Computed values

formula	space group	case	theory	result
trigonal Ti8Al2C3N3	P-3m1, no. 164	Ga dopant on an Al site, 25% Ga-doped	OFR2	DOS within ~0.4 eV of E_F 0.326 states/eV per atom
orthorhombic Ca2Pt3PdSi4	C222, no. 21	neutral Pt interstitial, 30 atoms per supercell	SCAN+rVV10	DOS within ~0.4 eV of E_F 0.386 states/eV per atom
tetragonal CaZr2Pd9	P4/mmm, no. 123	-	DFT-PBEsol	DOS within ~0.4 eV of E_F 0.479 states/eV per atom
monoclinic PtIrGeSi3	Cm, no. 8	-	r2SCAN+rVV10	DOS within ~0.4 eV of E_F 0.205 states/eV per atom
ScTiO	P4/nmm	neutral O interstitial, 24-atom cell	optB86b-vdW	DOS within ~0.4 eV of E_F 0.705 states/eV per atom
orthorhombic MoP2	Cmc21, no. 36	-	SG4	DOS within ~0.4 eV of E_F 0.186 states/eV per atom
cubic ScHfIrCu	F-43m, no. 216	Ti dopant on a Hf site, 1 in every 8 substituted	DFT-PBEsol	DOS within ~0.4 eV of E_F 0.672 states/eV per atom
tetragonal ordered Hf0.25Zr0.75As0.125P0.875	P4/mmm, no. 123	well-separated dopants	SCAN+rVV10	DOS within ~0.4 eV of E_F 0.428 states/eV per atom
hexagonal Zr5AlSb3	P63/mcm, no. 193	Sn dopant on an Al site, 1 in every 4 substituted	DFT-r2SCAN	DOS within ~0.4 eV of E_F 0.439 states/eV per atom
cubic GdAuCu4	F-43m, no. 216	neutral C in an interstitial position, 24 atoms per supercell	DFT-r2SCAN	DOS within ~0.4 eV of E_F 0.380 states/eV per atom; spin polarization near the Fermi level -5.17 %; total spin magnetic moment of the cell 29 Bohr magnetons; largest atomic spin magnetic moment 6.828 Bohr magnetons
hexagonal ZrNbRuC	P-6m2, no. 187	-	DFT-r2SCAN	DOS within ~0.4 eV of E_F 0.600 states/eV per atom
tetragonal ZrIn2Ga	P4/mmm, no. 123	neutral In monovacancy, 32 atoms per supercell	r2SCAN+SOC	DOS within ~0.4 eV of E_F 0.446 states/eV per atom
tetragonal MnFePd3Ni3	P4mm, no. 99	neutral Pd on the Fe site, 32 atoms per supercell	DFT-PBEsol	DOS within ~0.4 eV of E_F 0.922 states/eV per atom; spin polarization near the Fermi level -27.09 %; total spin magnetic moment of the cell 34.87 Bohr magnetons; largest atomic spin magnetic moment 3.771 Bohr magnetons
trigonal ordered Hf0.25Zr0.75Zn2	P3m1, no. 156	neutral Zn monovacancy (site 1 of 4), 36 atoms per supercell	DFT-HSE06	DOS within ~0.4 eV of E_F 0.755 states/eV per atom
C15b MgLaNi4	-	neutral Mg monovacancy, 24 atoms per supercell	DFT-PBEsol	DOS within ~0.4 eV of E_F 0.887 states/eV per atom
A15 Ti3Sb	-	In dopant on a Sb site, 1 in every 8 substituted	DFT-r2SCAN	DOS within ~0.4 eV of E_F 1.382 states/eV per atom